Al₃Ge₃Rb (space group Pm3̄n, cubic); r2SCAN+rVV10; ρ: 3.57 g/cm³; formation energy with respect to competing phases: 86 meV/atom; E_coh: 3.50 eV/atom; Fermi-level density of states: 0.38 per eV per atom
LuCl3 (space group P63/mmc); r²SCAN; E_f: -2.49 eV/atom; vs experiment: LuCl3 (C2/m): formation enthalpy = -227.8 kcal/mol (298 K, solution calorimetry)
CaGeRu (space group Pnma, orthorhombic); r²SCAN; average volume per atom: 18.8 Å³ per atom
Ag₂MnO₈SrV₂ (space group C2/c, monoclinic); PBEsol+DMFT at 600 K, paramagnetic; largest DMFT instantaneous local moment m_inst along the spin quantisation axis: 4.79 Bohr magnetons; largest long-lived local moment along one axis in paramagnetic DMFT: 4.8 Bohr magnetons; PM-phase electronic gap within DMFT: 1.9 eV